[LMBJ] β-tridymite SiO₂ (space group P6₃/mmc, hexagonal), applied [11̄00]–[0001] shear of +1.2%: conduction-band effective mass = 0.59 m_0 [lab value: SiO2 (amorphous): electron mass = 0.5 m_e (film, tunnelling effective mass, thermally grown thin oxide, Fowler-Nordheim tunnelling)]
[HSE12s] Cr₂Pd₃Pt₅ (space group Pm, monoclinic), moments aligned ferromagnetically (remark: doubtful: the cell isn't fully relaxed): net magnetization = 0.63 μB per atom
[WC] LaAu2Li2 (space group I4/mmm): DOS within ~0.2 eV of EF = 0.486 states/eV per atom
[PET-MAD-S 1.6 (machine-learned potential)] In₃Ga₄P₃Sb₄ (space group R3m, rhombohedral) (remark: without LO-TO splitting): highest phonon wavenumber at q = 0 (without LO–TO splitting) = 345 cm-1
[TASK] Ac2SiCl2 (space group P-3m1): conduction-band effective mass = 0.41 m_0
[HSE06] HfZr₄Se₅Te₅ (space group P3m1, trigonal), under uniaxial strain of +3% in the [11̄00] direction: calculated bandgap = 0.00 eV
[r2SCAN+SOC] Ta₂AlC MAX phase (space group P6₃/mmc, hexagonal): enthalpy of formation = -0.62 eV atom⁻¹
[PBEsol] Na₂Li₂CaBi₂ (space group R3̄m, rhombohedral): G_VRH = 18.85 GPa, isotropic Young's modulus in the Voigt–Reuss–Hill (VRH) scheme = 45.53 GPa, second-order elastic constant C11 = 57.30 GPa, second-order elastic constant C12 = 11.64 GPa, second-order elastic constant C13 = 13.90 GPa
[SevenNet-l3i5 (machine-learned potential)] MnFe₂PdNi₂ (space group Pmmm, orthorhombic) (remark: not the ground state): bulk elastic modulus = 186 GPa
[PBEsol] BaSrGa₆AlIn (space group Imm2, orthorhombic), under biaxial strain of +2% in the (010) plane, other dimensions fixed: average in-plane stress (tensile positive) = 2.217 GPa
[r2SCAN] α-La₂WO₆: static dielectric constant = 21.6
[r2SCAN] Au6In2Ge (space group C2/m), on the lattice of Au6In2Ag: DOS within ~0.2 eV of EF = 0.356 states/eV per atom
[PET-MAD-S 1.6 (machine-learned potential)] Ru₇Pt (space group Fmm2, orthorhombic), ε = +2% along [010], all other strain components zero: strain-induced change in total energy = 8.904 meV atom⁻¹, uniaxial normal stress (compression negative) = 10.08 GPa
[HSE06+D3] CO₂ phase III: calculated bandgap = 8.33 eV
[WC] NiAs-type PtSb: calculated bandgap = 0.00 eV [lab value: band gap = 0 eV (B8_1, a metal, no gap)]
[HSE12s] SrMg₅ (space group P6/mmm, hexagonal) (remark: without LO-TO splitting): highest phonon wavenumber at q = 0 (without LO–TO splitting) = 278 cm-1
[PBEsol] Pb₇SnS₆Se₂ (space group C2/m, monoclinic), -1.5% equibiaxial strain in (100): atomic volume = 25.7 Å³/atom
[LDA (VWN)] Ba6TiO8 (space group Fm-3m): calculated minimum direct band gap = 2.013 eV
[r2SCAN] Hg₂Cd₆S₇Se (space group P3m1, trigonal): conduction-band effective mass = 0.10 m_0
[HSE06] VCrIr₆ (space group P4/mmm, tetragonal): atomic volume = 13.7 Å³/atom
[MN12-SX] GeSi₅C₆ (space group P4̄m2, tetragonal): calculated bandgap = 2.37 eV
[HSE06] MgCuInTe₃ (space group Cm, monoclinic): bulk elastic modulus = 42 GPa
[r2SCAN+rVV10] Mg₂Hg₂Se₃S (space group Pm, monoclinic) (remark: doubtful: it includes the strain energy of another functional's geometry): enthalpy of formation = -0.84 eV atom⁻¹
[HSE06] YPd₅Al₄ (space group P4/mmm, tetragonal), constrained to the ScPd₅Al₄ lattice: calculated bandgap = 0.00 eV
[r2SCAN] Ti₂WB₂ (space group P4/mbm, tetragonal): lowest q = 0 optical phonon frequency ν_opt (minus sign if imaginary) = 149.1 cm-1
[PBEsol+DMFT] IrCo4Ag (space group P3m1): largest persistent d-electron local moment in the paramagnet = 1.044 Bohr magnetons, maximum equal-time d-shell moment = 1.688 Bohr magnetons, quasi-particle mass in units of the bare band mass = 2.451
[LDA] FeCoNi₂B₄ (space group Pm, monoclinic): calculated bandgap = 0.00 eV
[HSE06] Co3Ge2S2 (space group R-3m): calculated bandgap = 0.00 eV
[PBEsol] KCr2F7 (space group Cmmm) (remark: not the ground state): DOS within ~0.2 eV of EF = 0.228 states/eV per atom, spin polarization near EF = 100 %, largest single-site spin moment (m_max) = 2.538 Bohr magnetons
[PBEsol] Gd₂Ni₈GaGe (space group Immm, orthorhombic): DOS within ~0.4 eV of EF = 0.650 states/eV per atom, spin polarization near EF = 1.69 %, largest single-site spin moment (m_max) = 6.952 Bohr magnetons
[MACE-MPA-0 (machine-learned potential)] SbAlAs₂ (space group P3m1, trigonal) (remark: doubtful: the cell is unstable against strain in DFT): G_VRH = 14.25 GPa, isotropic Young's modulus in the Voigt–Reuss–Hill (VRH) scheme = 37.38 GPa, second-order elastic constant C11 = 81.75 GPa, second-order elastic constant C12 = 38.14 GPa, second-order elastic constant C13 = 14.18 GPa, second-order elastic constant C33 = 36.60 GPa
[r2SCAN] CrPtAl (space group P6₃/mmc, hexagonal) (remark: not the ground state): DOS within ~0.2 eV of EF = 0.589 states/eV per atom, spin polarization near EF = 30.71 %, G_VRH = 60.94 GPa, isotropic Young's modulus in the Voigt–Reuss–Hill (VRH) scheme = 161.4 GPa, second-order elastic constant C11 = 297.0 GPa, second-order elastic constant C12 = 144.2 GPa